With DFT (PBEsol), we obtain for As2GaIn2P (Immm) (under 2 GPa) a density of states within about 0.2 eV of the Fermi level of 0.517 states/eV per atom.

With SevenNet-l3i5 (machine-learned potential), we obtain for VNbO4 (vanadium niobium oxide) (Cmmm) ((010)-plane biaxial strain: +2%, cell clamped out of plane) an energy relative to the unstrained cell of 16.79 meV/atom and a mean in-plane stress, positive in tension of 10.98 GPa.

Calculations on MgZnBi4O12 (magnesium zinc bismuth oxide) (Pm) (+1.6% isotropic strain within the (001) plane) with PET-OMat-S+D3(BJ) (machine-learned potential) yield a volume of 13.9 Å³ per atom.

With DFT (PBEsol), we obtain for Nb5MoN6 (niobium molybdenum nitride) (P-6m2) (-1.6% isotropic strain within the (0001) plane) a strain normal to the (0001) plane of 0.765 %.

With HSE06@PBE, we obtain for BiSbS3 (C2) (+3% biaxial strain in the (001) plane, other dimensions held) a calculated smallest direct gap of 1.945 eV.

Calculations on ordered AlAs0.5Sb0.5 (P3m1) with DFT-LDA yield a lattice constant a of 4.151 Å, a lattice constant c of 13.69 Å, a density of 4.075 g/cm³, a mean distance to the nearest neighbour of 2.516 Å, a shortest distance from As to its first shell of neighbours of 2.457 Å and a longest distance from As to its first shell of neighbours of 2.510 Å.

Calculations on CdMgSSe (R3m) with PET-OMat-S+D3(BJ) (machine-learned potential) yield a volume of 25.4 Å³ per atom.

Calculations on δ3-molybdenum mononitride (+3% uniaxial strain parallel to [0001]) with DFT (PBEsol) yield a mean transverse strain of -0.874 %.

With PBE+D3(BJ), we obtain for Al4TeSe2S (P3m1) an elastic constant C13 of 9.82 GPa, an elastic constant C33 of 35.05 GPa and an elastic constant C44 of 9.33 GPa.

With DFT-LDA, we obtain for a 2D form of scandium(III) telluride (+2% uniaxial strain along the shortest lattice vector) an electron affinity of 5.04 eV.

With DFT (PBEsol), we obtain for TlCuO (Cmcm) (remark: doubtful: the gap is so narrow that the bands may be inverted) a hole mass (harmonic mean over directions) of 0.552 m_e.

Calculations on AsGa3Sb2 (Cm) (chemically ordered, Cm) with DFT (PBEsol) yield a lattice constant a of 7.314 Å, a lattice constant b of 12.68 Å, a lattice constant c of 4.223 Å, a density of 5.481 g/cm³ and a mean distance to the nearest neighbour of 2.529 Å.